Simulation summary

We ran GGA-PBEsol on LaAgSeTe (space group R-3m, #166) and found that its calculated largest gap near E_F is 1.160 eV and its calculated HOMO-LUMO gap is 1.160 eV. When a Si-for-S substitution (site 1 of 3) in wurtzite-stannite Cu2ZnGeS4 (space group Pmn21, #31) (1/16 substitution) is calculated with GGA-PBEsol, the calculated largest gap near E_F is 0.238 eV and the calculated HOMO-LUMO gap is 0.238 eV. In experiments on undoped Cu2ZnGeS4 (wurtz-stannite, Pmn21), the band gap is 2.14 eV (indirect, E parallel to b, extrapolated to 0 K, polarised optical absorption).